DFT results

At the r2SCAN+rVV10 level, trigonal rubidium gadolinium yttrium telluride (Rb2GdYTe4) in P-3m1 shows a sizes of spin moments (with spin-orbit coupling, Gd) of 7.00 μB.
According to r2SCAN+rVV10, monoclinic actinium uranium sulfide (AcUS4) in C2/c has a sizes of spin moments (with spin-orbit coupling, U) of 1.07 μB.
According to r2SCAN+rVV10, monoclinic rubidium yttrium uranium telluride (Rb2YUTe4) in P2/m has a sizes of spin moments (with spin-orbit coupling, U) of 2.69 μB.
According to r2SCAN+U, rhombohedral TlNi2SbO6 in R3 has a sizes of spin moments (with spin-orbit coupling, Ni) of 1.68 μB.
According to DFT-r2SCAN, YSc2Hf in R3m has a sizes of spin moments (with spin-orbit coupling, Y) of 0.25 μB.
According to r2SCAN+U, rhombohedral barium uranium vanadium oxide (Ba2UVO6) in R-3m has a sizes of spin moments (with spin-orbit coupling, U) of 0.87 μB, a sizes of spin moments (with spin-orbit coupling, V) of 1.51 μB and a net spin moment (with spin-orbit coupling) of 2.94 μB per formula unit.
At the DFT-r2SCAN level, Hf4V2In5 in P2/m shows a sizes of spin moments (with spin-orbit coupling, V) of 1.71 μB.
According to r2SCAN+U, rhombohedral actinium neptunium oxide (Ac6NpO12) in R-3 has a sizes of spin moments (with spin-orbit coupling, Np) of 1.00 μB and a net spin moment (with spin-orbit coupling) of 0.94 μB per formula unit.
At the r2SCAN+rVV10 level, rhombohedral francium cerium telluride (FrCeTe2) in R-3m shows a sizes of spin moments (with spin-orbit coupling, Ce) of 1.04 μB.
According to DFT-r2SCAN, tetragonal intermetallic Hf3Fe2In in P4/mmm has a sizes of spin moments (with spin-orbit coupling, Fe) of 1.65 μB and a net spin moment (with spin-orbit coupling) of 1.43 μB per formula unit.
According to DFT-r2SCAN, orthorhombic gadolinium palladium antimonide (Gd3Pd6Sb5) in Pmmn has a sizes of spin moments (with spin-orbit coupling, Gd) of 7.09 μB and a net spin moment (with spin-orbit coupling) of 7.17 μB per formula unit.
According to r2SCAN+U+rVV10, trigonal hafnium vanadium chloride (HfVCl6) in P-31c has a sizes of spin moments (with spin-orbit coupling, V) of 2.46 μB.